(110)-oriented WVGe$_{4}$ surface (C2/m), 12.2 Å thick film by PET-MAD-S 1.6 (machine-learned potential) → specific surface energy 1.6 J/m2
HfAs (Cmcm), (001) surface, 17.5 Å film by r²SCAN+SOC → specific surface energy 1.8 J/m2
(100)-oriented NiCo$_{3}$ surface (I4/mmm), 3.5 Å thick film by DFT (PBEsol) → specific surface energy 2.9 J/m2
CeAgGe (P63mc), (11-20) surface, 6.7 Å film by PBEsol+SOC → specific surface energy 1.3 J/m2
(0001)-oriented Zr$_{3}$N$_{2}$ surface (R$\bar{3}$c), 7.8 Å thick film by DFT (PBEsol) → specific surface energy 2.6 J/m2
(111)-oriented RhCa$_{2}$ surface (Fm$\bar{3}$m), 15.7 Å thick film by DFT (r2SCAN) → specific surface energy 0.6 J/m2
(0001)-oriented AgPt$_{2}$Te$_{3}$ surface (P$\bar{3}$m1), 15.5 Å thick film by DFT (PBEsol) → specific surface energy 0.2 J/m2
(001)-oriented WK$_{3}$S$_{4}$ surface (I$\bar{4}$3m), 19.0 Å thick film by DFT (r2SCAN) → specific surface energy 0.3 J/m2
(110)-oriented BiInMg surface (F$\bar{4}$3m), 7.4 Å thick film by DFT (r2SCAN) → specific surface energy 0.5 J/m2
(101)-oriented YMg$_{4}$Ca$_{5}$ surface (P4/mmm), 15.2 Å thick film by PET-OMAD-S (machine-learned potential) → specific surface energy 0.6 J/m2
(010)-oriented Mo$_{5}$Ti$_{3}$ surface (C2/m), 9.0 Å thick film by hybrid DFT (HSE06) (remark: doubtful: it includes the strain energy of another functional's geometry) → specific surface energy 2.6 J/m2
(110)-oriented NbHfN$_{2}$ surface (Pbcm), 8.0 Å thick film by DFT (PBEsol) → specific surface energy 2.7 J/m2